DFT results

HSE run on In4Al3P5Sb2 (space group Cm, #8) finished: calculated widest gap near the Fermi level = 1.200 eV, calculated gap between filled and empty levels = 1.200 eV
optB86b-vdW run on 1T-platinum disulphide (space group P-3m1, #164), Te incorporated on the Pt sublattice (Te(Pt)), on 1 of 9 sublattice sites finished: calculated widest gap near the Fermi level = 0.297 eV, calculated gap between filled and empty levels = 0.000 eV; vs lab value: undoped PtS2 (P-3m1): band gap 0.95 eV